First-principles data

| compound | symmetry | case | functional | remark | result |
|---|---|---|---|---|---|
| BaSrSn2N4 | I-4, No. 82 | - | MACE-MPA-0 (machine-learned potential) | - | c11 170.3 GPa; c12 67.31 GPa; c13 69.12 GPa; c33 88.46 GPa; c44 38.14 GPa |
| Ta2WTiC4 | - | (100) film, about 9 Å thick, with Hf for the outermost Ti | r2SCAN meta-GGA | - | vacuum work function 3.40 eV |
| Co4Si5 | P21/m, No. 11 | iridium incorporated on the cobalt sublattice (site 2 of 4), 1 out of 16 | DFT (PBEsol) | - | substitutional energy -0.40 eV |
| InAl6Sb7 | R3m, No. 160 | - | SG4 | - | calculated largest spacing between adjacent energy levels near the Fermi level 0.756 eV; calculated energy of the lowest unoccupied state relative to the highest occupied state 0.756 eV |
| Rh4NiZn | - | (100) film, about 13 Å thick (on the ordered crystal's own axes), with Fe for the outermost Ni | HSE06 hybrid DFT | - | calculated band gap 0.00 eV |
| Ru2Co2PtAl5 | P4mm, No. 99 | neutral aluminum vacancy (site 1 of 5), 40-atom supercell | r2SCAN+rVV10 | doubtful | net spin magnetic moment per cell 1.582 μ_B |
| TaIrSi | Pnma, No. 62 | hafnium incorporated on the tantalum sublattice, with 25% hafnium | r2SCAN meta-GGA | - | DOS within ~0.4 eV of E_F 0.368 states/eV per atom |
| TaPt | P4/mmm | (110) surface, 9.9 Å film | r2SCAN meta-GGA | - | surface energy per unit area 2.73 J/m2 |